Calculated properties

[GGA-PBEsol] V2MoFe (P4/mmm), neutral Mo-on-V antisite, 32-atom cell: mean density of states in a window of roughly ±0.4 eV centred on E_F = 0.927 states/eV per atom